Calculated properties

* YMg2Zn (Cmcm): r2SCAN absorption cross section per unit volume of a small sphere in water from 400 to 700 nm 25 μm²/μm³, absorption cross section per unit volume of a small sphere in water from 700 to 1350 nm 3.4 μm²/μm³
* Ca2Au3Ga4Bi (P-4m2): r2SCAN absorption cross section per unit volume of a small sphere in water from 400 to 700 nm 16 μm²/μm³, absorption cross section per unit volume of a small sphere in water from 700 to 1350 nm 4.8 μm²/μm³
* Mg3Zn8In (P3m1): r2SCAN absorption cross section per unit volume of a small sphere in water from 400 to 700 nm 5.4 μm²/μm³, absorption cross section per unit volume of a small sphere in water from 700 to 1350 nm 1.7 μm²/μm³
* In7Bi (I4/mmm): r2SCAN absorption cross section per unit volume of a small sphere in water from 400 to 700 nm 5.1 μm²/μm³, absorption cross section per unit volume of a small sphere in water from 700 to 1350 nm 1.3 μm²/μm³